{"compound": "reaction cyclo[C(CH2CH3)CH2CH2CHCH]* → EtCpH* + H* on Al/Ru-terminated RuAl(110)", "system": "EtCpH: 1-ethylcyclopentadiene", "method": "harmonic transition-state theory on RPBE//rev-vdW-DF2", "log10(k_f/s⁻¹) at 200 °C": 10.1, "log10(k_f/s⁻¹) at 300 °C": 10.6, "log10(k_f/s⁻¹) at 400 °C": 11.0, "log10 of the reverse reaction rate per site in s⁻¹ at unit coverages and 300 °C": 7.4}
{"compound": "decomposition of chemisorbed or physisorbed CH₃CH(CH₂)NCCH₃ to surface-bound CH₃C(CH₂)NCCH₃ and H on Co/Si-terminated CoSi₂(110)", "method": "harmonic transition-state theory on r2SCAN+rVV10//rev-vdW-DF2", "remark": "the same calculation in rev-vdW-DF2 missed its lab check on barriers", "log10(k_f/s⁻¹) at 200 °C": 3.9, "log10(k_f/s⁻¹) at 300 °C": 5.4, "log10(k_f/s⁻¹) at 400 °C": 6.5}
{"compound": "the reaction CH2CH2NCH2* → CH2CHNCH2* + H* on Al-terminated Ni2Al3(10-11)", "method": "harmonic transition-state theory on r2SCAN+rVV10//rev-vdW-DF2", "remark": "the same calculation in rev-vdW-DF2 missed its lab check on barriers", "log10(k_f/s⁻¹) at 200 °C": 9.6, "log10(k_f/s⁻¹) at 300 °C": 10.2, "log10(k_f/s⁻¹) at 400 °C": 10.6, "log10 of the reverse reaction rate per site in s⁻¹ at unit coverages and 300 °C": 6.4}
{"compound": "elementary step SiCl₄* → SiCl₃* + Cl* on the Ni/Si-terminated NiSi(111) surface precovered by 0.6 iPr-dad nm⁻²", "system": "1.54 nm² cell, iPr-dad: 1,4-diisopropyl-1,4-diazabutadiene", "method": "harmonic transition-state theory on RPBE//rev-vdW-DF2", "remark": "the saddle is mainly another motion than the bond's breaking; may be too fast, as any rise to the separated fragments isn't counted; the reactant is unbound in this method, so this means little", "log10(k_f/s⁻¹) at 200 °C": 4.8, "log10(k_f/s⁻¹) at 300 °C": 6.2, "log10(k_f/s⁻¹) at 400 °C": 7.1}
{"compound": "reaction Ir(EtCp)(chd)* + O* → Ir(EtCp)* + cyclo[CH(O)CHCH2CH2CHCH]* on Ir(211) precovered with 7.7 O per nm²", "system": "1.82 nm² cell, chd: 1,3-cyclohexadiene", "method": "harmonic transition-state theory on optB88-vdW//rev-vdW-DF2", "remark": "the same calculation in rev-vdW-DF2 missed its lab check on clean surfaces' barriers; an adsorbate's ring lies on the surface, and has nearly left its metal; the barrier may be too high, as the path starts above the reactants' lowest state; the path may rise further; only an estimate, as no saddle converged; may be too fast, as any rise to the separated fragments isn't counted; further bonds break past the saddle", "log10 of the forward reaction rate per site in s⁻¹ at unit coverages and 200 °C": -11.3, "log10 of the forward reaction rate per site in s⁻¹ at unit coverages and 300 °C": -6.5, "log10 of the forward reaction rate per site in s⁻¹ at unit coverages and 400 °C": -3.1}
{"compound": "reaction Mo(PhMe)2* → Mo(cyclo[C(CH2)CHCHCHCHCH])(PhMe)* + H* on Mo(110) precovered with 9.1 CO per nm²", "system": "A = 1.75 nm²", "method": "harmonic transition-state theory on RPBE//rev-vdW-DF2", "remark": "may be too fast, as any rise to the separated fragments isn't counted; the reactant is unbound in this method, so this means little", "log10(k_f/s⁻¹) at 200 °C": 10.6, "log10(k_f/s⁻¹) at 300 °C": 11.0, "log10(k_f/s⁻¹) at 400 °C": 11.4}
{"compound": "Ta(CH₃O)₂(NH₃)* → Ta(CH₃O)₂(NH₂)* + H* on the N-terminated ε-TaN(101̄1) surface", "method": "harmonic transition-state theory on r2SCAN+rVV10//rev-vdW-DF2", "remark": "the same calculation in rev-vdW-DF2 missed its lab check on barriers", "log10(k_f/s⁻¹) at 200 °C": 7.2, "log10(k_f/s⁻¹) at 300 °C": 8.1, "log10(k_f/s⁻¹) at 400 °C": 8.8, "log10 of the reverse reaction rate per site in s⁻¹ at unit coverages and 300 °C": -4.8}
{"compound": "reaction Ru(MeCp)2* → Ru(cyclo[C(CH2)CHCHCHCH])(MeCp)* + H* on Ru(0001) precovered with 1.3 (MeCp) per nm²", "system": "A = 1.59 nm²", "method": "harmonic transition-state theory on RPBE//rev-vdW-DF2", "remark": "may be too fast, as any rise to the separated fragments isn't counted; the reactant is unbound in this method, so this means little", "log10(k_f/s⁻¹) at 200 °C": 6.1, "log10(k_f/s⁻¹) at 300 °C": 7.4, "log10(k_f/s⁻¹) at 400 °C": 8.3}